Q: What does HSE06 on r²SCAN geometries give for an O atom (bonded to 4 Zn; 3.41 Å from the defect) at an O vacancy (charge +2; the missing O was bonded to 2 In and 2 Zn; nearest metals Zn at 2.0 Å, Zn at 2.4 Å, In at 2.4 Å, In at 2.7 Å and Zn at 3.0 Å) in a-In–Ga–Zn–O with cation ratio In:Ga:Zn = 5:1:6 (remark: such values missed their lab check; a learned potential made the glass)?
A: The quadrupole coupling C_Q of ¹⁷O is 1.51 MHz.

Task: estimate the r2SCAN result for a-InGaZnO (In:Ga:Zn = 5:1:3) with one O atom replaced by N (local environment of the original O: three In–O bonds (2.07, 2.23, 2.34 Å), one Zn–O bond (2.15 Å)) (remark: a learned potential made the glass; not checked against measurements, and a related check on crystals missed; one site in one model; may include the glass's own relaxation; in a larger cell the conduction band may take its electrons).
Answer: transition level above valence band (+1/-1) 0.88 eV

Q: What does HSE06 on r²SCAN+rVV10 geometries give for a perovskite-type SrTiO3/CaZrO3 superlattice with (111) interfaces (2 and 2 cation planes in turn, stress-free, space group R3) (remark: not checked against measurements)?
A: The theoretical band gap is 4.66 eV.

Q: What does transition-state theory on optB88-vdW//r²SCAN+rVV10 give for the reaction O-[C3H9Si]* + HfCp(NMe2)3 → O-Hf(C5H5)(NMe2)2* + [C3H9Si]NMe2 (HfCp(NMe2)3 = (cyclopentadienyl)tris(dimethylamido)hafnium) at a full inhibitor layer of (dimethylamino)trimethylsilane (bound by SiMe3(NMe2) + H* → SiC3H9* + C2H7N; 2.5 per nm²), less one molecule per cell, on amorphous HfO2 with 6.7 OH per nm² (1.19 nm² cell, gas at 10 Pa) (remark: not checked against measurements; from a constrained structure, not a true saddle; one patch of a glass that a learned potential made; other bonds change too; the true top may be higher; with estimated vibrations)?
A: The log10 of the net rate per site in s⁻¹, ignoring competing reactions (150 °C) is -14.7, the log10 of the net rate per site in s⁻¹, ignoring competing reactions (250 °C) is -12.4 and the log10 of the net rate per site in s⁻¹, ignoring competing reactions (350 °C) is -11.2.

Task: estimate the HSE06 result for Li and Sc co-doped wurtzite ZnO (8.33% and 8.33% of cation sites, respectively) (fully relaxed, single Zn40Li4Sc4O48 SQS, single domain) (remark: not checked against measurements).
Answer: piezoelectric constant e33 1.17 C/m², piezoelectric constant e31 -0.58 C/m², piezoelectric constant e15 -0.38 C/m² and piezoelectric constant e31,f of a clamped film -1.24 C/m²

Task: estimate the HSE06-D3(BJ)//r²SCAN+rVV10 result for bis(ethylcyclopentadienyl)ruthenium adsorbed on a full inhibitor layer of butylphosphonic acid (bound by BuPO3H2 + OH* → PC4H10O3* + H2O; 5.6 per nm²), less one molecule per cell, on native copper oxide modeled as Cu2O(100) with 5.6 bridging OH nm⁻² (cell footprint 1.43 nm²) (remark: not checked against measurements; the reference layer relaxed to a lower form).
Answer: molecular adsorption energy (negative if bound) -0.71 eV

Q: What does dielectric-dependent range-separated hybrid r²SCAN give for isolated Cl adatom on an unsupported 1T-PtSe2 monolayer (remark: such values missed their lab check)?
A: The transition level above valence band (+1/0) is 0.84 eV, the transition level below conduction band (+1/0) is 1.63 eV, the transition level relative to the vacuum level (+1/0) is -5.60 eV, the transition level above valence band (0/-1) is 1.41 eV, the transition level below conduction band (0/-1) is 1.06 eV and the transition level relative to the vacuum level (0/-1) is -5.03 eV.

Q: What does HSE06 give for Fe at an interstitial site in beta-Si3N4 (overall spin moment 2 μB when the defect charge is 0, 3 μB when it is -1, metastable arrangement when it is 0) (remark: a lower electronic state was found)?
A: The transition level above valence band (0/-1) is 2.77 eV and the transition level below conduction band (0/-1) is 3.00 eV.

Q: What does CCSD(T)//ωB97X-D3(BJ) give for the gas-phase dissociative ionization e⁻ + SnHCl → SnH⁺ + Cl + 2 e⁻ (remark: not checked against measurements)?
A: The thermochemical threshold energy at 0 K is 11.11 eV.

Task: estimate the r²SCAN+rVV10 result for a reorganized amorphous SiO2 surface with OH termination after HF adsorption to a coverage of 5.5 nm⁻² (simulation cell with a 1.45 nm² cross-section parallel to the surface) (remark: a rebuilt layer, which a real surface needn't reach; one patch of a glass that a learned potential made).
Answer: mean Bader charge before the modification (surface Si bonded to 1 F of the added atoms) 3.35 e, mean Bader charge after the modification (surface Si bonded to 1 F of the added atoms) 3.36 e, mean length of the intact back bonds to O before the modification (surface Si bonded to 1 F of the added atoms) 1.629 Å and mean length of the intact back bonds to O after the modification (surface Si bonded to 1 F of the added atoms) 1.613 Å

Q: What does PBE0-D3(BJ)//ωB97X-D3(BJ) give for the post-reactive complex in the gas-phase abstraction reaction of InCl3 with SiH3 to give InCl2 and SiH3Cl (spin-1/2 state) (remark: not checked against measurements)?
A: The enthalpy at 298 K relative to the separated reactants is -122.6 kJ/mol.

Q: What does transition-state theory with Eckart tunneling on PBE0-D3(BJ)//ωB97X-D3(BJ) give for the reaction of Al(C2H5)3 with Si2H6 to form Al(C2H5)2(SiH3) and SiH3CH2CH3 in the gas phase (remark: not checked against measurements)?
A: The log10 of the rate constant in cm³ molecule⁻¹ s⁻¹ (100 °C, high-pressure limit) is -29.6, the log10 of the rate constant in cm³ molecule⁻¹ s⁻¹ (200 °C, high-pressure limit) is -26.5, the log10 of the rate constant in cm³ molecule⁻¹ s⁻¹ (300 °C, high-pressure limit) is -24.5 and the log10 of the rate constant in cm³ molecule⁻¹ s⁻¹ (400 °C, high-pressure limit) is -23.0.